Simulation summary

gaseous Sn(SiClF2)Cl
functional: ωB97X-D3(BJ)
permanent electric dipole moment (μ): 3.46 D

gaseous Pt(C2H5)(CH3)2I(CO)2
functional: ωB97X-D3(BJ)
permanent electric dipole moment (μ): 4.45 D

gaseous Nb((CH3)3CN)(N(CH3)2)2(CH3O)
functional: ωB97X-D3(BJ)
permanent electric dipole moment (μ): 0.18 D

gaseous Al(C2H5)2(PH2)
functional: ωB97X-D3(BJ)
permanent electric dipole moment (μ): 1.65 D